{"formula": "MnNiS4", "sg": "C2/m", "xc": "GAM", "near-Fermi-level density of states (DOS, window half-width ≈ 0.4 eV) [states/eV per atom]": 0.420, "spin polarisation in the vicinity of the Fermi level [%]": -8.70, "maximum atom-resolved spin moment [μ_B]": 3.153}
{"formula": "tetragonal Zn2Ga", "sg": "I4/mmm", "xc": "HSEsol", "near-Fermi-level density of states (DOS, window half-width ≈ 0.4 eV) [states/eV per atom]": 0.211}
{"formula": "PdAgZnIn", "sg": "F-43m", "case": "(110) surface, 6.8 Å film", "xc": "GAM", "surface energy per unit area [J/m2]": 0.80}
{"formula": "trigonal MgZn2P2(11-20) surface", "sg": "P-3m1", "case": "film 5.9 angstroms in thickness", "xc": "HSE06 hybrid DFT", "surface energy per unit area [J/m2]": 0.88}
{"formula": "ordered Hf0.25Zr0.25Ti0.5Se2", "case": "nanosheet", "xc": "HSE06 hybrid DFT", "ionization energy [eV]": 5.78}
{"formula": "cubic CoFe(110) surface", "sg": "Pm-3m", "case": "film 7.9 angstroms in thickness", "xc": "GGA-PBEsol", "vacuum work function [eV]": 4.98}
{"formula": "NbRh2Zn", "sg": "I4/mmm", "case": "(100) surface, 4.0 Å film", "xc": "HISS", "near-Fermi-level density of states (DOS, window half-width ≈ 0.2 eV) [states/eV per atom]": 0.598}
{"formula": "hexagonal NbMnAs(10-10) surface", "sg": "P-62m", "case": "film 16.7 angstroms in thickness", "xc": "r2SCAN meta-GGA", "remark": "not the ground state", "near-Fermi-level density of states (DOS, window half-width ≈ 0.2 eV) [states/eV per atom]": 0.638, "spin polarisation in the vicinity of the Fermi level [%]": -0.29, "maximum atom-resolved spin moment [μ_B]": 4.173}
{"formula": "Pt3SeS5", "case": "Cu_Pt defect (next to 6 S) in a sheet, substituted fraction x = 1/9", "xc": "HISS", "calculated largest eigenvalue gap in the neighborhood of the Fermi level [eV]": 1.085, "calculated E_LUMO − E_HOMO [eV]": 1.000, "net spin magnetization integrated over the cell [μ_B]": 1, "maximum atom-resolved spin moment [μ_B]": 0.243}
{"formula": "orthorhombic KNa2P(100) surface", "sg": "Pmmn", "case": "film 14.7 angstroms in thickness", "xc": "HSE06 hybrid DFT", "calculated E_g^dir [eV]": 0.831}
{"formula": "rhombohedral KSnF3", "sg": "R-3", "xc": "GGA-PBEsol", "formation energy from the elements [eV per atom]": -2.51}
{"formula": "CaZrAs2O8", "sg": "C2/m", "xc": "r2SCAN meta-GGA", "conduction-band effective mass [m_e]": 0.88}
{"formula": "Co3NiCu10", "sg": "C2", "xc": "MACE-MPA-0 (machine-learned potential)", "K_0 [GPa]": 146}
{"formula": "tetragonal TiPd2", "sg": "I4/mmm", "case": "Hf_Ti defect, substituted fraction x = 1/9", "xc": "PET-OMAD-S (machine-learned potential)", "energy of substitution [eV]": -0.38}
{"formula": "trigonal Sr6Pt2Pd", "sg": "P-31m", "xc": "GGA-PBEsol", "near-Fermi-level density of states (DOS, window half-width ≈ 0.2 eV) [states/eV per atom]": 0.496, "isotropic shear modulus μ (Hill approximation) [GPa]": 12.65, "VRH Young's modulus [GPa]": 33.21, "elastic constant C11 [GPa]": 44.88, "elastic constant C12 [GPa]": 21.63, "elastic constant C13 [GPa]": 22.04}
{"formula": "tetragonal TiNi3Zn2", "sg": "P4/mmm", "xc": "GGA-PBEsol", "elastic constant C33 [GPa]": 200.7, "elastic constant C44 [GPa]": 105.6, "ν_VRH": 0.363, "aggregate compressional wave velocity V_P [km s⁻¹]": 5.370, "polycrystalline shear wave velocity [km s⁻¹]": 2.489, "Debye temperature from elastic constants [K]": 364.9}